Computed values

* SbF3 in Cmcm: PET-OMat-S+D3(BJ) (machine-learned potential) (remark: without LO-TO splitting) top zone-centre optical mode 458 cm⁻¹
* stannite Cu2CdGeSe4 in I-42m: DFT (PBEsol) formation energy -0.32 eV atom⁻¹
* YCuOS in P4/nmm, 5 GPa: r2SCAN+SOC calculated E_gap 2.18 eV
* Zr4Ti4SiGe3 in I4mm: vdW-DF-cx DOS near E_F (about ±0.4 eV) 0.845 states/eV per atom
* InSiO3 in P-31m: r2SCAN meta-GGA calculated min. direct gap 2.663 eV
* InGa4Al3N8 in R3m: PET-OMat-S (machine-learned potential) K_0 166 GPa
* B3 ZnO, [001], [110] shear strain component = +3.38%: DFT (PBEsol) calculated min. direct gap 0.543 eV [measured: unstrained ZnO (zinc blende, F-43m): band gap = 3.27 eV]
* ordered In0.75Ga0.25P in Pmm2: rVV10 cell volume per atom 25.2 Å³/atom
* V2CP2 in C2/m: BEEF-vdW cell volume per atom 11.6 Å³/atom
* Ga2AlB2N5 in R3m: r2SCAN meta-GGA ρ 4.763 g/cm³, mean nearest-neighbor separation 1.709 Å, a-axis length 2.940 Å, unit-cell edge length c 36.06 Å, average N-site bond length (first coordination sphere) 1.793 Å
* RuNi7 in Fm-3m: WC net magnetic moment μ 0.59 μB/atom
* ZrMoSi in P-62m: MACE-MPA-0 (machine-learned potential) min. optical phonon freq. at Γ (imag. as negative) 124.5 cm⁻¹